First-principles data

Calculations on the reaction ScCp3(g) + 1/2 Si3H8(g) → ScSi(s) + 1/2 cyclo[CH(SiH3)CHCHCHCH](g) + 5/2 CpH(g) with rev-vdW-DF2 (remark: this method missed its lab check, putting depositions too far uphill) yield a ΔE_rxn (electronic) of 1.29 eV, a Gibbs free energy change at 200 °C for gaseous reactants and products each at 1 bar of 0.25 eV, a Gibbs free energy change at 300 °C for gaseous reactants and products each at 1 bar of 0.03 eV and a Gibbs free energy change at 400 °C for gaseous reactants and products each at 1 bar of -0.19 eV. With r2SCAN meta-GGA, we obtain for an H atom (neighbours Ga at 1.58 Å (which has 3 O), Ga at 2.02 Å (4 O); nearest O at 2.48 and 2.58 Å) at an O vacancy holding two H (charge +2; as one H on metal and a hydroxyl; the missing O was bonded to 3 Ga; nearest metals Ga at 1.8 Å, Ga at 2.0 Å, Ga at 2.2 Å, Ga at 3.1 Å and Zn at 3.6 Å) in amorphous Ga-Zn oxide (Ga:Zn = 5:1) (remark: such values missed their lab check, which had only other elements; a learned potential made the glass) a C_Q(²H) of 0.083 MHz and an EFG asymmetry parameter η of 0.13.